Simulation summary

WTi2B2 in P4/mbm, tetragonal was studied in TM (remark: doubtful: it includes the strain energy of another functional's geometry), where its formation enthalpy equals -0.70 eV atom⁻¹.

Within r2SCAN+rVV10, a neutral Cr-on-Cu antisite (next to 12 Cu) in CrCu7 in Fm-3m (32-atom cell) is found to have a N(E) within ~0.4 eV of EF of 0.356 states/eV per atom, a spin polarization near the Fermi level of -5.20 %, a total spin moment ms of the cell of 21.08 μB and a largest on-site spin moment of 3.529 μB.

An I dopant on a Se site in HgCu2GeS2Se2 in C2, monoclinic (1 in 8) was studied in vdW-DF3-opt2 (remark: doubtful: it includes the strain energy of another functional's geometry), where its energy of substitution equals 0.49 eV.

Within vdW-DF, MoVC in P3m1, trigonal is found to have a N(E) within ~0.4 eV of EF of 0.509 states/eV per atom.

AlSc4YN6 in Pm, monoclinic was studied in hybrid DFT (HSE06), where its computed maximum gap around the Fermi energy equals 1.207 eV and its computed HOMO-LUMO gap equals 1.207 eV.

A (110) slab of ZnPt4Co in P4/mmm, tetragonal (5.8 Å film) was studied in PET-OMat-S (machine-learned potential), where its surface energy per unit area equals 1.89 J m-2.

A neutral vacancy on the Pb sublattice in Pb3Zr5P in P63/mcm, hexagonal (36-atom cell) was studied in hybrid DFT (HSE06), where its N(E) within ~0.4 eV of EF equals 0.502 states/eV per atom.

A Cd dopant on an Au site in Au4Y in C2/m, monoclinic (1 in 24) was studied in r2SCAN+SOC (remark: doubtful: it includes the strain energy of another functional's geometry), where its energy of substitution equals 0.14 eV.

Within HISS, a neutral vacancy on the O sublattice (next to 1 U) in a sheet of uranyl metaborate (27-atom cell) (remark: doubtful) is found to have an E_vac − E_VBM of 7.07 eV.

Within hybrid DFT (HSE06), the (100) surface of KNaNbOF5 in P4/nmm (6.0 Å film) is found to have a CBM depth below vacuum of 2.69 eV.

Within DFT (LDA), a (100) slab of Cd2MgO3 in Cmc21, orthorhombic (10.5 Å film) is found to have an E_vac − E_VBM of 6.17 eV.

Within hybrid DFT (HSE06), a Br dopant on a S site (site 2 of 4) in MnSb2S4 in P-1, triclinic (1 in 16) (remark: not the ground state; doubtful: it includes the strain energy of another functional's geometry) is found to have an energy of substitution of 0.80 eV.

Within PET-OMat-S (machine-learned potential), Ni2ScLaSi2 in P-3m1, trigonal is found to have an average volume per atom of 17.6 Å3/atom.

Within hybrid DFT (HSE06), a (110) slab of Al4AgNi3 in P4/mmm, tetragonal (10.2 Å film) (remark: doubtful: it includes the strain energy of another functional's geometry) is found to have a surface energy per unit area of 1.51 J m-2.

Within HSE06@PBE, a (10-10) slab of Ga6SbAs5 in P31m, trigonal (6.1 Å film) is found to have an E_vac − E_VBM of 5.53 eV.

Within SevenNet-l3i5 (machine-learned potential), Mn3Co4Ga in I4/mmm is found to have an average volume per atom of 11.8 Å3/atom.

Neutral antisite Se on the Mo sublattice in Cu3MoSe4 in P-43m, cubic (32-atom cell, from the pure elements) was studied in DFT (r2SCAN), where its energy of formation equals 2.49 eV.

Within DFT-PBEsol, the neutral Al self-interstitial in Al5CuPtSr in Imm2, orthorhombic (32-atom cell) is found to have a N(E) within ~0.4 eV of EF of 0.302 states/eV per atom.

Within HSEsol, a (100) slab of Al2GaIn3N6 in C2, monoclinic (9.9 Å film) is found to have a CBM depth below vacuum of 4.01 eV.

Within DFT (r2SCAN), a neutral interstitial O atom in SnNiLuLi in F-43m, cubic (32-atom cell, from the pure elements) is found to have an energy of formation of -2.23 eV.

Within hybrid DFT (HSE06), a (010) slab of Bi2HgCaBa in Cmc21, orthorhombic (9.3 Å film) is found to have a computed direct gap Eg,dir of 0.386 eV.

Within HSE12s, a (10-10) slab of InPd2Ce in P63/mmc, hexagonal (8.0 Å film) (remark: doubtful) is found to have an electron work function of 3.37 eV.

Within SOGGA, CoTiSr2Ba2O8 in Amm2, orthorhombic is found to have a magnetic moment per atom of 0.07 μ_B/atom.

Within PBEsol+D3, the (11-20) surface of HgSbP in P3m1 (7.7 Å film) is found to have an E_vac − E_VBM of 4.46 eV.